Calculated properties

Fe4RhAl5 (Pmmm) / r²SCAN / orbital-resolved DOS at EF for Fe 3d (eV⁻¹ per Fe atom) 0.40 / orbital-resolved DOS at EF for Rh 4d (eV⁻¹ per Rh atom) 0.45 / orbital-resolved DOS at EF for Al 3p (eV⁻¹ per Al atom) 0.12
Ag₄Ca₅ (C2/m) / r²SCAN / stiffness matrix element C44 20.6 GPa / stiffness matrix element C55 19.2 GPa / stiffness matrix element C66 16.3 GPa / stiffness matrix element C15 -3.7 GPa / stiffness matrix element C25 1.9 GPa / stiffness matrix element C35 -7.7 GPa
TaTiSe (P4/nmm) / r²SCAN+rVV10 / imaginary part of the interband dielectric function at 0.5 eV 23 / imaginary part of the interband dielectric function at 0.75 eV 17 / imaginary part of the interband dielectric function at 1 eV 32 / imaginary part of the interband dielectric function at 1.25 eV 24 / imaginary part of the interband dielectric function at 1.5 eV 14 / imaginary part of the interband dielectric function at 2 eV 13
MoAl₂La₃O₉ (P-3m1) / r²SCAN+U / first-neighbor distance r(Al–O) 1.86 Å / first-neighbor distance r(Mo–O) 2.05 Å / first-neighbor distance r(La–O) 2.70 Å